Computed values

rhodium aluminide (RhAl) (space group Pm-3m), free-standing 0.95 nm diameter [100] nanowire, 16 atoms per unit cell, composition Al8Rh8, T = 300 K, transport along the wire axis; RPBE on rescaled r2SCAN geometries (remark: not checked against measurements); ballistic Landauer conductance: 7.27 G₀; specific ballistic conductance Gb/A: 0.773 ×10¹⁵ S/m²; per-area ballistic conductance ratio (G/A)/(G/A)_bulk: 1.61; conductivity ratio σ/σ_bulk assuming equal, constant relaxation times: 1.32